DFT results

| formula | system | method | bond length from Ga to the ligand's ring N [Å] | shortest bond length from Ga to water [Å] | longest bond length from Ga to water [Å] |
|---|---|---|---|---|---|
| [Ga(CHN₄)(H₂O)₅]²⁺(aq) | octahedral, singlet, ligand bound by 1 ring N; ligand, in any protonation state: tetrazolate | B3LYP-D4/C-PCM with no outer waters | 1.983 | 2.006 | 2.025 |